DFT results

Mn2WSe4 in P1 | r2SCAN | Mn root mean square displacement (1D RMSD) at 0 K: 0.045 Å | W root mean square displacement (1D RMSD) at 0 K: 0.031 Å | Se root mean square displacement (1D RMSD) at 0 K: 0.042 Å
MgHgSe2 in Cm, No. 8 | r2SCAN+rVV10 | Mg root mean square displacement (1D RMSD) at 0 K: 0.063 Å | Hg root mean square displacement (1D RMSD) at 0 K: 0.045 Å | Se root mean square displacement (1D RMSD) at 0 K: 0.046 Å
In3AsS3 in Cm | r2SCAN+rVV10 | In root mean square displacement (1D RMSD) at 0 K: 0.044 Å | As root mean square displacement (1D RMSD) at 0 K: 0.044 Å | S root mean square displacement (1D RMSD) at 0 K: 0.060 Å
AgCd2GaO4 in I-42m, No. 121 | r2SCAN | Ag root mean square displacement (1D RMSD) at 0 K: 0.059 Å | Cd root mean square displacement (1D RMSD) at 0 K: 0.044 Å | Ga root mean square displacement (1D RMSD) at 0 K: 0.041 Å | O root mean square displacement (1D RMSD) at 0 K: 0.060 Å
CoMnP2O7 in P1 | r2SCAN+U | Co root mean square displacement (1D RMSD) at 0 K: 0.042 Å | Mn root mean square displacement (1D RMSD) at 0 K: 0.047 Å | P root mean square displacement (1D RMSD) at 0 K: 0.039 Å | O root mean square displacement (1D RMSD) at 0 K: 0.059 Å
Si5H8Cl4 in I-4, No. 82 | r2SCAN+rVV10 | Si root mean square displacement (1D RMSD) at 0 K: 0.063 Å | H root mean square displacement (1D RMSD) at 0 K: 0.157 Å | Cl root mean square displacement (1D RMSD) at 0 K: 0.070 Å
Na2ZnSi2O6 in Fdd2 | r2SCAN | Na root mean square displacement (1D RMSD) at 0 K: 0.067 Å | Zn root mean square displacement (1D RMSD) at 0 K: 0.043 Å | Si root mean square displacement (1D RMSD) at 0 K: 0.042 Å | O root mean square displacement (1D RMSD) at 0 K: 0.059 Å
SrZnB2O5 in C2, No. 5 | r2SCAN | Sr root mean square displacement (1D RMSD) at 0 K: 0.043 Å | Zn root mean square displacement (1D RMSD) at 0 K: 0.047 Å | B root mean square displacement (1D RMSD) at 0 K: 0.055 Å | O root mean square displacement (1D RMSD) at 0 K: 0.061 Å